Calculated properties

PBE run on BeCdTe3Zn in P3m1 finished: density ρ = 5.377 g/cm^3, ⟨dNN⟩ = 2.597 Å, lattice constant a = 4.339 Å, lattice constant c = 10.79 Å, average of the 4 shortest interatomic distances from the Be site = 2.564 Å
PBE run on Ge7Pb in P3m1 finished: density ρ = 5.700 g/cm^3, ⟨dNN⟩ = 2.535 Å, lattice constant a = 4.167 Å, lattice constant c = 13.87 Å, average of the 4 shortest interatomic distances from the Pb site = 2.697 Å